{"compound": "GaInAs2", "space_group": "R-3m", "method": "DFT-PBEsol", "density of states within about 0.2 eV of the Fermi level [states/eV per atom]": 0.549, "mean Fermi velocity [10⁵ m/s]": 7.952, "shear modulus (Hill average) [GPa]": 24.53, "Young's modulus (Hill average) [GPa]": 66.47, "elastic constant C11 [GPa]": 106.5, "elastic constant C12 [GPa]": 53.44}
{"compound": "TiWN", "space_group": "No. 31", "method": "DFT-PBEsol", "density of states within about 0.2 eV of the Fermi level [states/eV per atom]": 0.490, "shear modulus (Hill average) [GPa]": 154.7, "Young's modulus (Hill average) [GPa]": 393.6, "Drude plasma energy (mean over directions) [eV]": 4.664, "resistivity times mean free path, ρλ (mean over directions) [10⁻¹⁶ Ω m²]": 10.79, "Poisson's ratio (Hill average)": 0.273}
{"compound": "face-centered cubic technetium", "method": "DFT-PBEsol", "density of states within about 0.2 eV of the Fermi level [states/eV per atom]": 1.081, "mean Fermi velocity [10⁵ m/s]": 6.963, "shear modulus (Hill average) [GPa]": 147.0, "Young's modulus (Hill average) [GPa]": 383.1, "elastic constant C11 [GPa]": 471.5, "elastic constant C12 [GPa]": 250.4, "expt.": "Tc (hcp, P63/mmc): shear modulus 122 GPa (polycrystal, 298 K), Young's modulus 318 GPa (polycrystal, 298 K)"}
{"compound": "ε-hafnium dihydride", "space_group": "No. 139", "method": "RPBE", "density of states within about 0.2 eV of the Fermi level [states/eV per atom]": 0.192, "mean Fermi velocity [10⁵ m/s]": 4.584}
{"compound": "InTe (indium monotelluride)", "space_group": "No. 225", "system": "-2% equibiaxial strain in (111)", "method": "DFT-PBEsol", "density of states within about 0.2 eV of the Fermi level [states/eV per atom]": 0.441, "mean Fermi velocity [10⁵ m/s]": 10.40, "Drude plasma energy (mean over directions) [eV]": 6.955, "Drude plasma energy (in the basal plane) [eV]": 6.882, "Drude plasma energy (along c) [eV]": 7.100, "resistivity times mean free path, ρλ (mean over directions) [10⁻¹⁶ Ω m²]": 11.50}
{"compound": "CrB-type YSi", "space_group": "Cmcm", "method": "DFT-PBEsol", "density of states within about 0.2 eV of the Fermi level [states/eV per atom]": 0.533, "Drude plasma energy (mean over directions) [eV]": 3.723, "resistivity times mean free path, ρλ (mean over directions) [10⁻¹⁶ Ω m²]": 17.07}
{"compound": "VZr2CN2", "space_group": "No. 156", "system": "in the unit cell of Ti2VCN2", "method": "DFT-PBEsol", "density of states within about 0.2 eV of the Fermi level [states/eV per atom]": 0.302, "Drude plasma energy (mean over directions) [eV]": 5.477, "Drude plasma energy (in the basal plane) [eV]": 5.233, "Drude plasma energy (along c) [eV]": 5.936, "resistivity times mean free path, ρλ (mean over directions) [10⁻¹⁶ Ω m²]": 10.55, "resistivity times mean free path, ρλ (in the basal plane) [10⁻¹⁶ Ω m²]": 11.11}
{"compound": "fcc Ca", "space_group": "Fm-3m", "method": "DFT-PBEsol", "density of states within about 0.2 eV of the Fermi level [states/eV per atom]": 1.286, "mean Fermi velocity [10⁵ m/s]": 3.621, "Drude plasma energy (mean over directions) [eV]": 4.105, "resistivity times mean free path, ρλ (mean over directions) [10⁻¹⁶ Ω m²]": 11.82}
{"compound": "AuGa", "space_group": "No. 129", "method": "SCAN", "density of states within about 0.2 eV of the Fermi level [states/eV per atom]": 0.269}
{"compound": "ε-TiH2", "space_group": "I4/mmm", "method": "DFT (LDA)", "density of states within about 0.2 eV of the Fermi level [states/eV per atom]": 0.442, "shear modulus (Hill average) [GPa]": 18.24, "Young's modulus (Hill average) [GPa]": 52.69, "elastic constant C11 [GPa]": 222.1, "elastic constant C12 [GPa]": 128.6, "elastic constant C13 [GPa]": 147.9}
{"compound": "Al2RhNi", "space_group": "No. 123", "method": "DFT (LDA)", "density of states within about 0.2 eV of the Fermi level [states/eV per atom]": 0.397, "mean Fermi velocity [10⁵ m/s]": 4.976, "shear modulus (Hill average) [GPa]": 96.02, "Young's modulus (Hill average) [GPa]": 249.8, "elastic constant C11 [GPa]": 297.1, "elastic constant C12 [GPa]": 157.0}
{"compound": "A15 trivanadium silicide", "space_group": "No. 223", "system": "in the unit cell of V3Ge", "method": "PBE+SOC", "density of states within about 0.2 eV of the Fermi level [states/eV per atom]": 1.530}